Ti→Al substitution (Ti in place of Al) at the Σ3 (111)[1-10] symmetric tilt GB in CsCl-structure NiAl, substituting on the most compressed Al site, one solute atom per 0.57 nm² by r2SCAN (remark: not checked against measurements) -> segregation energy relative to a substitutional site in bulk NiAl (negative = favorable segregation) 0.10 eV
the (102) twin boundary in monoclinic HfO2 by r2SCAN -> shortest distance between two hafnium atoms 3.15 Å, shortest Hf···O contact 2.02 Å, shortest distance between two oxygen atoms 2.52 Å
Mo substituting for Ru at the Σ3 (112)[1-10] symmetric tilt grain boundary in CsCl-type RuAl, substituting for Ru 1.3 Å from the boundary plane, one solute atom per 0.87 nm² by r2SCAN (remark: not checked against measurements; the host has moments that may be an artifact) -> segregation energy relative to a substitutional site in bulk RuAl (negative = favorable segregation) -0.69 eV
gaseous Rh(PF3), name: (trifluorophosphine)rhodium by ωB97M-V//ωB97X-D3(BJ) (remark: not checked against measurements) -> vertical ionization energy 8.14 eV, adiabatic ionization energy 7.76 eV
gaseous AlHI2, 10 Pa in 100 Pa of N2 by unimolecular rate theory on CCSD(T)//PBE0-D3(BJ) (remark: the same calculation in ωB97M-V missed its lab check on main-group rates) -> base-10 logarithm of the total one-step unimolecular dissociation rate in s⁻¹ at 100 °C -21.6, base-10 logarithm of the total one-step unimolecular dissociation rate in s⁻¹ at 200 °C -14.7, base-10 logarithm of the total one-step unimolecular dissociation rate in s⁻¹ at 300 °C -10.2, base-10 logarithm of the total one-step unimolecular dissociation rate in s⁻¹ at 400 °C -7.1, T(k_tot = 0.01 s⁻¹) for one-step unimolecular decomposition 680 °C
As in place of one Si atom 4.5 Å below the Si-terminated hexagonal MoSi2(10-11) surface by rev-vdW-DF2 (remark: this method missed its lab check on pure metals) -> substitution energy E_sub with AsH₃ gas minus 3/2 H₂ as the As reservoir and solid Si as the Si reservoir 0.04 eV
clean W(110), reaction Mo(CO)6 → Mo(CO)6* (between the inhibitors) at a full inhibitor layer of ethanol (bound by EtOH → C2H5O* + ½ H2; 6.7 per nm²), 1.48 nm² cell by rev-vdW-DF2//r2SCAN+rVV10 (remark: not checked against measurements; the inhibitors move aside, over an unknown barrier; the top may be a constrained point on the way into the layer) -> apparent barrier (transition state vs. separated reactants) 2.59 eV, surface reaction barrier starting from the adsorbed state 2.93 eV
Cl-covered Si(001)-2×1, reaction GeH2(g) + Cl* → GeH2Cl* (insertion in a surface bond) at a surface Ge atom next to Si, 2.36 nm² cell by r2SCAN+rVV10 -> Ge-Ge bond length of the newly formed bond in the product 2.42 Å, d(Ge-Cl) of the new bond, product 2.16 Å
silicon (100) surface, initially bare with p(2×2) buckled dimers, with 10.2 × 10¹⁴ Br atoms/cm² adsorbed, 1.18 nm² cell by r2SCAN+rVV10 (remark: a rebuilt layer, which a real surface needn't reach) -> nbb,broken per simulation cell 5
RuCl₂(CO)(a) → RuCl₂(a) + CO(a) on the ruthenium (0001) surface by rev-vdW-DF2 (remark: this method missed its lab check) -> reaction barrier measured from the adsorbed reactant 0.15 eV
3C-SiC, Ru atom occupying a Si lattice site by r2SCAN with HSE06 band edges (remark: such peaks were too low in GaN) -> luminescence band maximum for radiative capture of an electron by the defect with charge +1 0.96 eV
a-Al₂O₃ slab with 7.2 surface OH per nm², reaction O-[C4H12NSi]* + AlMe3 → O-AlMe2* + [C4H12NSi]Me (AlMe3 = trimethylaluminium) at a full inhibitor layer of bis(dimethylamino)dimethylsilane (bound by SiMe2(NMe2)2 + H* → SiC4H12N* + C2H7N; 1.8 per nm²), less one molecule per cell,, 1.11 nm² cell by ωB97M-V//r2SCAN+rVV10 (remark: not checked against measurements; from a constrained structure, not a true saddle; one patch of a glass that a learned potential made; other bonds change too; the slab has a lower form) -> apparent barrier (transition state vs. separated reactants) -0.41 eV, surface reaction barrier starting from the adsorbed state 1.36 eV
SiO₂/relaxed Si₀.₅Ge₀.₅(001), Si atom (bonded to 3 Si at 2.39 to 2.43 Å and 1 Ge at 2.42 Å; 2.3 Å into the Si0.5Ge0.5 from the interface) in a stack by PBEsol ΔSCF on HSE06 geometries (remark: atoms' shifts narrowly missed their lab check; one small model of the interface; the alloy is an ordered stand-in; the frozen core made Si's shifts 12% too large in test molecules) -> Si 2p chemical shift from the average binding energy in the bulk-like region of the Si₀.₅Ge₀.₅ -0.08 eV, Si 2p core-level shift in the initial-state approximation, referenced to the mean line inside the Si₀.₅Ge₀.₅ -0.12 eV, final-state contribution to the Si 2p core-level shift relative to the mean line inside the Si₀.₅Ge₀.₅ 0.04 eV
hydrogen interstitial close to the amorphous Al₂O₃/amorphous In₃GaZn₂O₈ interface, 2.8 Å into the amorphous In3GaZn2O8 from interface 1, bonded to 1 O at charge +1, bonded to 1 In + 1 Zn at charge -1 by TASK (remark: one site in one model; one charge is only metastable; its depth differs with its charge; the same calculation in HSE06 missed its lab check) -> thermodynamic charge-state transition energy (+1/0) measured from the valence band top of amorphous In₃GaZn₂O₈ 4.23 eV
amorphous MoO₃, OH coverage 4.1 nm⁻² (native MoOx model), reaction O-H* + HfCl4 → O-HfCl3* + HCl at a full inhibitor layer of (dimethylamino)trimethylsilane (bound by SiMe3(NMe2) + H* → SiC3H9* + C2H7N; 2.7 per nm²), less one molecule per cell,, 1.46 nm² cell, gas at 10 Pa by transition-state theory on optB88-vdW//r2SCAN+rVV10 (remark: not checked against measurements; a surface atom is drawn up, over an unknown barrier; an unconfirmed saddle; one patch of a glass that a learned potential made; with estimated vibrations) -> log10(r_net / s⁻¹) per site at 150 °C, competing reactions neglected 4.1, log10(r_net / s⁻¹) per site at 250 °C, competing reactions neglected 4.1, log10(r_net / s⁻¹) per site at 350 °C, competing reactions neglected 4.0
single Y atom on S-deficient freestanding monolayer 1H-MoS₂, one S atom removed from the top surface by RPBE on r2SCAN+rVV10 geometries (remark: not checked against measurements) -> penetration barrier from above, relative to the landing site 7.03 eV, out-of-plane diffusion barrier across the sheet from the bottom side, from the landing site 4.65 eV
the gas-phase reaction Hf(nPr)(OMe)3 → Hf(OMe)3 + nPr by PBE0-D3(BJ) (remark: not checked against measurements) -> BDE at 298 K 288.3 kJ/mol, entropy of reaction, ΔS_rxn (T = 298 K, P = 1 bar) 216 J/(mol K)
amorphous In-Ga oxide (In:Ga = 1:5), O atom (bonded to 3 Ga; 2.35 Å from the defect) at an O vacancy holding one H (charge +1; as H on metal; the missing O was bonded to 3 Ga; nearest metals Ga at 2.0 Å, Ga at 2.2 Å, Ga at 2.7 Å, Ga at 3.0 Å and Ga at 3.3 Å) by LAK on r2SCAN geometries (remark: such values missed their lab check; a learned potential made the glass; includes a lasting rearrangement of the glass) -> oxygen-17 quadrupolar coupling C_Q 6.76 MHz
OH(ads) on Ti₅Si₃(0001), mixed Si–Ti termination, 1.44 nm² cell by rev-vdW-DF2 (remark: not checked against measurements) -> E_f per adsorbate at 2.1 nm⁻² (average, referenced to H₂O(g) and H₂(g)) -2.34 eV, E_f per adsorbate at 4.2 nm⁻² (average, referenced to H₂O(g) and H₂(g)) -1.78 eV, E_f per adsorbate at 6.3 nm⁻² (average, referenced to H₂O(g) and H₂(g)) -1.51 eV
gaseous MnCl(CO)5⁺, doublet, cation of: pentacarbonylchloromanganese by PBE0-D3(BJ)//ωB97X-D3(BJ) (remark: a ground state's spin is unsure) -> electronic energy of the sextet relative to the doublet 0.38 eV
protolytic elimination of C₂H₆ from Zn(C₂H₅)₂ + N₂H₄ to form Zn(NH₂NH)(C₂H₅) in the gas phase by transition-state theory with Eckart tunneling on r2SCAN-D4//ωB97X-D3(BJ) (remark: the same calculation in ωB97M-V missed its lab check on rates) -> log10 k_HPL at 100 °C (k in cm³/molecule/s) -24.8, log10 k_HPL at 200 °C (k in cm³/molecule/s) -22.8, log10 k_HPL at 300 °C (k in cm³/molecule/s) -21.3, log10 k_HPL at 400 °C (k in cm³/molecule/s) -20.3
interstitial Ti inside the layer in free-standing monolayer InSe by HSE06 (remark: the same atoms are lower as another defect; not checked against measurements) -> binding energy of the free neutral atom to the sheet (positive if bound) 2.26 eV
polar orthorhombic (Pca21) ZrO₂ with Ba on 3.12% of the cation sites and compensating vacancies on 1.56% of the O sites, (001) film at -3% biaxial strain, one quasi-random Zr31BaO63 cell, lowest unconstrained path found for polarization reversal in 32 formula units by HSE06 on r2SCAN+rVV10 geometries -> computed E_gap (at the transition state) 5.21 eV
5-layer stack of MoS2 in AbA BcB AbA BcB CbC stacking, sites lettered from the bottom, anions in capitals by rev-vdW-DF2 (remark: not checked against measurements) -> mean electrostatic potential at the atomic positions in layer 2 referenced to that in layer 1 (bottom layer counted first) -51.2 mV, mean electrostatic potential at the atomic positions in layer 3 referenced to that in layer 2 (bottom layer counted first) 60.4 mV, mean electrostatic potential at the atomic positions in layer 4 referenced to that in layer 3 (bottom layer counted first) -62.2 mV, mean electrostatic potential at the atomic positions in layer 5 referenced to that in layer 4 (bottom layer counted first) -10.2 mV